Calculated properties

Compound  Space group  Case  Method  Remark  Formation energy [eV]
PtSn2Se6  P-31m  neutral antisite Se on the Sn sublattice, supercell size: 27 atoms, reference: pure elements  hybrid DFT (HSE06)  doubtful: it includes the strain energy of another functional's geometry  2.22
Sn12AuPd6  R-3  neutral Sn vacancy defect (4-fold site), supercell size: 38 atoms, reference: pure elements  PET-OMAD-S (machine-learned potential)  -  1.71
Ge2Si  C2  neutral Ge vacancy defect (site 4 of 4), in the silicon-rich limit, using a cell of 24 atoms  PET-OMat-S (machine-learned potential)  -  2.37
tricopper silicide  Pmmn  neutral Cu vacancy defect (site 2 of 2), in the silicon-rich limit, using a cell of 32 atoms  hybrid DFT (HSE06)  doubtful: it includes the strain energy of another functional's geometry  0.67